Calculated properties

heavily C-doped Si3Ge (P-4m2) with 1.56% substitution on the Ge sublattice (1.9×10²⁰ cm⁻³), ordered alloy, periodic array of neutral dopants, at the undoped r2SCAN lattice, no spin-orbit coupling | r2SCAN (remark: not checked against measurements) | scattering potential of the dopant for conduction electrons (product of cell volume and r.m.s. matrix element, wave vector change 0.40 Å⁻¹, 0.20 eV from the band edge): 14 eV Å³
4H-carborundum, Si-site Sc paired with a Si antisite on the C site, 4H polytype, charge 0, spin 1/2, on the quasi-cubic site of C and the quasi-cubic site of Si, about C3v symmetry, nucleus: Si with 4 C at 1.88 to 1.96 Å, 6.77 Å from the atom with the most spin | DD-PBE0 on HSE06 geometries | net unpaired spin inside the atomic Voronoi polyhedron: 0.006 electrons
amorphous In-Ga-Zn-O (In:Ga:Zn = 1:1:2), O atom (bonded to 1 In, 1 Ga and 1 Zn; 3.09 Å from the defect) at an O vacancy with one H 3.4 Å away (charge -1; as H on metal; the missing O was bonded to 1 Ga and 3 Zn; the metals nearest to the vacant site are Zn at 1.5 Å, Ga at 1.6 Å, Zn at 2.8 Å, Zn at 3.3 Å and Zn at 3.4 Å) | r2SCAN (remark: such values missed their lab check; a learned potential made the glass; metals trap two of the electrons, and in HSE06 such forms are almost never as stable as charge +1) | nuclear quadrupole coupling constant C_Q of ¹⁷O: 3.97 MHz | EFG asymmetry parameter η: 0.36
wurtzite aluminium nitride in P63mc, Al-site Ti paired with Al-site Y, charge 0, spin 1/2, about Cs symmetry, nucleus: Al with 4 N at 1.84 to 1.91 Å, 3.22 Å from the atom with the most spin, mean of 2 alike | PBEsol on HSE06 geometries (remark: the isotropic part lacks core polarization) | ²⁷Al isotropic hyperfine coupling constant: 3.55 MHz | ²⁷Al anisotropic hyperfine constant b (A∥ = a + 2b): 0.81 MHz
interstitial F in a heterostructure of amorphous ZrO2 between TiN(001) electrodes carrying 5.2 extra O per square nanometre, 2.4 Å from the electrode's outer plane at interface 1, 8.6×10¹³ per cm² | LAK (remark: one site in one model; only metastable here; includes a wider rearrangement of the stack; another form of the defect shifts it differently; only its sign was checked against measurements) | shift in electron barrier height (positive if the EWF increases): 0.19 eV
clean (110) surface of RuAl, F atom (bonded to Ta; F-Ta 1.87 Å) of intact adsorbed TaF5, coverage 1.00 per nm² | RPBE ΔSCF on r2SCAN+rVV10 geometries (remark: not checked against measurements) | ΔE_B(F 1s) + Φ(adsorbate-free surface), relative to the average over 5 F bonded to Ta in gaseous TaF5: -3.57 eV
bilayer of α-In2Se3-type In2Te3 (fourfold side down) on α-In2Se3-type In2Te3 (fourfold side up) in AcBbA CbBaC stacking, sites lettered from the bottom, anions in capitals | optB86b-vdW (remark: not checked against measurements) | VBM energy with the top-side vacuum level set to zero: -5.590 eV | conduction band minimum relative to the top vacuum level: -5.202 eV
N2O* dissociation to NO* + N* on CH2CHCH2/Rh(111) with 3.0 CH2CHCH2 species/nm², 1.01 nm² cell | rev-vdW-DF2 | r‡(N–N), breaking bond: 1.68 angstrom | absolute value of the transition-state imaginary frequency, frozen slab: 313 cm^-1 | net Bader charge on the adsorbate in the activated complex: -1.04 e | ΔZPE‡ (forward): -0.04 eV
amorphous SiO2 with one OH group to six Si (modelled as Si36O75H6), reaction Si-O + H2S → Si-SH + H-O of one molecule with one Si-O bond, at one 1.61 Å bond picked for a low transition state, with the attacked Si bonded to 4 O, and the leaving O to 2 Si at an angle of 140° to the bond | r2SCAN+rVV10 (remark: not checked against measurements; the glass is a bond-switching model) | insertion energy of the intact molecule from the gas phase to a site beside the bond in the empty glass: -0.50 eV
substitutional chlorine impurity (Cl_O) in an amorphous oxide of Ga and Zn in the atomic ratio 1:1, at an O site originally bonded to Ga at 1.83 Å, Ga at 1.88 Å, Zn at 1.99 Å | DD-PBE0 (remark: a learned potential made the glass; not checked against measurements; one site in one model; includes a lasting rearrangement of the glass) | reaction energy for filling the oxygen vacancy with ½Cl2 (charge state 0 → +1, Fermi level at the CBM, negative if favorable): -1.29 eV
interstitial carbon close to the interface of SiO2 with the (11-20) face of 4H-SiC, 0.7 Å into the amorphous SiO2 from interface 2, bonded to 1 C + 1 O at charge +2, bonded to 1 O + 2 Si at charge -2 | TASK (remark: one site in one model; shallow levels aren't counted; includes a wider rearrangement of the stack) | equilibrium charge state for E_F = E_VBM of 4H-SiC: 2 e | thermodynamically stable charge state with the Fermi level at the 4H-SiC CBM: 0.00 e
a-Al2O3 with OH coverage of 7.2 nm⁻², N atom (bonded to C and W; accepting an H bond from O) of intact adsorbed W(NtBu)2(NMe2)2, coverage 0.45 per nm² | HSE06 ΔSCF on r2SCAN+rVV10 geometries (remark: its lab check passed, but had no case like this; one small patch, and a learned potential made the glass; the surface is metastable, as it has a lower form; at best metastable, as a reacted form is lower) | N 1s BE (vs. E_vac of the adsorbate-free surface, one-point calibration to experiment): 402.37 eV